We ran DFT (r2SCAN) on Ta4Rh5In in P4/mmm, no. 123 and found that its formation energy is -0.50 eV per atom.
When the (10-10) surface plane of PbSnSSe in R-3m, no. 166 (4.8 Å thick layer) is calculated with MACE-MPA-0 (machine-learned potential) (remark: doubtful: a label or description may not fit the structure that was computed), the surface energy is 0.19 J/m².
When the (110) surface of Ba5AuAg4 in P4/mmm (5.6 Å film) is calculated with r2SCAN+rVV10, the surface energy is 0.53 J/m².
We ran r2SCAN+SOC on Ta4NbV3C8 in Pmm2, no. 25 and found that its density of states within about 0.4 eV of the Fermi level is 0.422 states/eV per atom.
We ran DFT (r2SCAN) on the (0 1 0) surface plane of BaPbHgO2Br2 in Cm, no. 8 (6.2 Å thick layer) and found that its ionization energy is 5.63 eV.
We ran hybrid DFT (HSE06) on the point defect V_Ga^× in AuGaSe2 in Cc, no. 9 (32-atom simulation cell, with respect to the elemental phases) (remark: doubtful: it includes the strain energy of another functional's geometry) and found that its formation energy is 3.85 eV.
We ran SCAN on Y3ZnAg2 in P-3m1 (remark: doubtful: it includes the strain energy of another functional's geometry) and found that its formation energy is -0.44 eV per atom.
When stannite Cu2HgSnS4 is calculated with SOGGA, the formation energy is -0.32 eV per atom.
We ran DFT (PBEsol) on a thin (100)-oriented layer of PdAu2Sn6 (thickness: approx. 10 Å, indexing: ordered cell, substitution: Ge for outermost Sn) and found that its work function is 4.58 eV.
When Sr2Pt4PdGa3 in P-4m2, no. 115 is calculated with DFT (r2SCAN), the density of states within about 0.4 eV of the Fermi level is 0.411 states/eV per atom.
When BaAl2Sn2 in I4/mmm, no. 139 is calculated with PET-OMat-S (machine-learned potential), the volume is 28.7 Å³ per atom.
When TaTiMn4Al2 in P4/mmm, no. 123 is calculated with DFT (r2SCAN) (remark: doubtful), the magnetic moment is 1.18 μB per atom.
When Nb7Ir6 in R-3m, no. 166 is calculated with DFT (r2SCAN), the volume is 16.5 Å³ per atom.
We ran OFR2 on Ta2CSeS in P2/m, no. 10 (remark: doubtful: it includes the strain energy of another functional's geometry) and found that its formation energy is -0.97 eV per atom.
When Pd3Ge in Pnma is calculated with HISS, the density of states within about 0.4 eV of the Fermi level is 0.201 states/eV per atom.
When the (10-10) surface plane of La4AsTe3 in R-3m, no. 166 (5.1 Å thick layer) is calculated with hybrid DFT (HSE06), the calculated band gap is 0.00 eV.